Computed values

Compound & Symmetry & Theory & Result \\
\hline
Nb4Ru7Ge6 & Im-3m & r2SCAN meta-GGA & partial DOS of Nb 4d states at E$_F$ per eV and Nb atom 0.50; partial DOS of Ru 4d states at E$_F$ per eV and Ru atom 0.98; partial DOS of Ge 4s states at E$_F$ per eV and Ge atom 0.004; partial DOS of Ge 4p states at E$_F$ per eV and Ge atom 0.13 \\
Hf$_5$Ge$_3$N & P6$_3$/mcm, hexagonal & r2SCAN meta-GGA & partial DOS of Hf 5d states at E$_F$ per eV and Hf atom 0.49; partial DOS of Ge 4s states at E$_F$ per eV and Ge atom 0.004; partial DOS of Ge 4p states at E$_F$ per eV and Ge atom 0.079; partial DOS of N 2p states at E$_F$ per eV and N atom 0.057 \\
MgRhIn$_5$ & P4/mmm, tetragonal & r2SCAN meta-GGA & partial DOS of Rh 4d states at E$_F$ per eV and Rh atom 0.45; partial DOS of In 5s states at E$_F$ per eV and In atom 0.11; partial DOS of In 5p states at E$_F$ per eV and In atom 0.27 \\
Hf$_4$RhN$_2$ & Cmcm, orthorhombic & r2SCAN meta-GGA & partial DOS of Hf 5d states at E$_F$ per eV and Hf atom 0.45; partial DOS of Rh 4d states at E$_F$ per eV and Rh atom 0.49; partial DOS of N 2p states at E$_F$ per eV and N atom 0.069 \\
La2TiZnAs2O2 & P-4m2 & r2SCAN meta-GGA & partial DOS of O 2p states at E$_F$ per eV and O atom 0.032 \\
YCuAg & P21/c & r2SCAN meta-GGA & partial DOS of Y 4d states at E$_F$ per eV and Y atom 1.15; partial DOS of Cu 3d states at E$_F$ per eV and Cu atom 0.10; partial DOS of Ag 4d states at E$_F$ per eV and Ag atom 0.043 \\
RuIrZnSn & F-43m, cubic & r2SCAN meta-GGA & partial DOS of Ru 4d states at E$_F$ per eV and Ru atom 0.50; partial DOS of Ir 5d states at E$_F$ per eV and Ir atom 0.24; partial DOS of Zn 3d states at E$_F$ per eV and Zn atom 0.014; partial DOS of Sn 5s states at E$_F$ per eV and Sn atom 0.014; partial DOS of Sn 5p states at E$_F$ per eV and Sn atom 0.12 \\
SrAg8Ga4 & I4/mmm & r2SCAN meta-GGA & partial DOS of Sr 4d states at E$_F$ per eV and Sr atom 0.47; partial DOS of Ag 4d states at E$_F$ per eV and Ag atom 0.044; partial DOS of Ga 4s states at E$_F$ per eV and Ga atom 0.073; partial DOS of Ga 4p states at E$_F$ per eV and Ga atom 0.34 \\
Hf$_2$Ga$_3$ & Fdd2, orthorhombic & r2SCAN meta-GGA & partial DOS of Hf 5d states at E$_F$ per eV and Hf atom 0.77; partial DOS of Ga 4s states at E$_F$ per eV and Ga atom 0.013; partial DOS of Ga 4p states at E$_F$ per eV and Ga atom 0.15 \\
NiRhCuAl & F-43m, cubic & r2SCAN meta-GGA & partial DOS of Ni 3d states at E$_F$ per eV and Ni atom 0.49; partial DOS of Rh 4d states at E$_F$ per eV and Rh atom 0.45; partial DOS of Cu 3d states at E$_F$ per eV and Cu atom 0.15; partial DOS of Al 3p states at E$_F$ per eV and Al atom 0.12 \\
La$_2$Pt$_4$ZnSi$_3$ & P-4m2, tetragonal & r2SCAN meta-GGA & partial DOS of La 5d states at E$_F$ per eV and La atom 0.73; partial DOS of La 4f states at E$_F$ per eV and La atom 0.077; partial DOS of Pt 5d states at E$_F$ per eV and Pt atom 0.30; partial DOS of Zn 3d states at E$_F$ per eV and Zn atom 0.012; partial DOS of Si 3p states at E$_F$ per eV and Si atom 0.39 \\
Li$_3$CdSi & Cmcm, orthorhombic & r2SCAN meta-GGA & partial DOS of Cd 4d states at E$_F$ per eV and Cd atom 0.007; partial DOS of Si 3p states at E$_F$ per eV and Si atom 0.50 \\
dicobalt nitride (Co$_2$N) & Cmmm, orthorhombic & r2SCAN meta-GGA & partial DOS of Co 3d states at E$_F$ per eV and Co atom 0.37; partial DOS of N 2p states at E$_F$ per eV and N atom 0.063 \\
SrPd2Ge & R-3m & r2SCAN meta-GGA & partial DOS of Sr 4d states at E$_F$ per eV and Sr atom 0.33; partial DOS of Pd 4d states at E$_F$ per eV and Pd atom 0.28; partial DOS of Ge 4s states at E$_F$ per eV and Ge atom 0.040; partial DOS of Ge 4p states at E$_F$ per eV and Ge atom 0.71 \\
thorium diantimonide (ThSb$_2$) & P4/nmm, tetragonal & r2SCAN+rVV10 & partial DOS of Th 6d states at E$_F$ per eV and Th atom 0.13; partial DOS of Th 5f states at E$_F$ per eV and Th atom 0.18; partial DOS of Sb 5s states at E$_F$ per eV and Sb atom 0.022; partial DOS of Sb 5p states at E$_F$ per eV and Sb atom 0.31 \\
ZnCrN2 & I-42d & r2SCAN meta-GGA & partial DOS of Zn 3d states at E$_F$ per eV and Zn atom 0.007; partial DOS of Cr 3d states at E$_F$ per eV and Cr atom 0.23; partial DOS of N 2p states at E$_F$ per eV and N atom 0.069 \\
Nb$_2$PtGa & Pmmm, orthorhombic & r2SCAN meta-GGA & partial DOS of Nb 4d states at E$_F$ per eV and Nb atom 0.84; partial DOS of Pt 5d states at E$_F$ per eV and Pt atom 0.43; partial DOS of Ga 4s states at E$_F$ per eV and Ga atom 0.075; partial DOS of Ga 4p states at E$_F$ per eV and Ga atom 0.23 \\
BaPd2Zn & R-3m & r2SCAN meta-GGA & partial DOS of Ba 5d states at E$_F$ per eV and Ba atom 0.50; partial DOS of Pd 4d states at E$_F$ per eV and Pd atom 0.14; partial DOS of Zn 3d states at E$_F$ per eV and Zn atom 0.010 \\
V3O4F2 & P-1 & r2SCAN+U & partial DOS of V 3d states at E$_F$ per eV and V atom 0.077; partial DOS of O 2p states at E$_F$ per eV and O atom 0.009; partial DOS of F 2p states at E$_F$ per eV and F atom 0.002 \\
Cu$_2$AgAu$_9$ & P4/mmm, tetragonal & r2SCAN meta-GGA & partial DOS of Cu 3d states at E$_F$ per eV and Cu atom 0.072; partial DOS of Ag 4d states at E$_F$ per eV and Ag atom 0.033; partial DOS of Au 5d states at E$_F$ per eV and Au atom 0.097 \\
CrIr5 & Cmmm & r2SCAN meta-GGA & partial DOS of Cr 3d states at E$_F$ per eV and Cr atom 0.72; partial DOS of Ir 5d states at E$_F$ per eV and Ir atom 0.70 \\
Y$_2$GaAlC & P4/mmm, tetragonal & r2SCAN meta-GGA & partial DOS of Y 4d states at E$_F$ per eV and Y atom 0.27; partial DOS of Ga 4s states at E$_F$ per eV and Ga atom 0.015; partial DOS of Ga 4p states at E$_F$ per eV and Ga atom 0.22; partial DOS of Al 3p states at E$_F$ per eV and Al atom 0.14; partial DOS of C 2p states at E$_F$ per eV and C atom 0.078 \\
LaIr$_2$SnP & P4/nmm, tetragonal & r2SCAN meta-GGA & partial DOS of La 5d states at E$_F$ per eV and La atom 0.41; partial DOS of La 4f states at E$_F$ per eV and La atom 0.059; partial DOS of Ir 5d states at E$_F$ per eV and Ir atom 0.31; partial DOS of Sn 5s states at E$_F$ per eV and Sn atom 0.053; partial DOS of Sn 5p states at E$_F$ per eV and Sn atom 0.23; partial DOS of P 3p states at E$_F$ per eV and P atom 0.21 \\
SrCuSn$_4$ & P2$_1$/m, monoclinic & r2SCAN meta-GGA & partial DOS of Sr 4d states at E$_F$ per eV and Sr atom 0.28; partial DOS of Cu 3d states at E$_F$ per eV and Cu atom 0.098; partial DOS of Sn 5s states at E$_F$ per eV and Sn atom 0.065; partial DOS of Sn 5p states at E$_F$ per eV and Sn atom 0.45 \\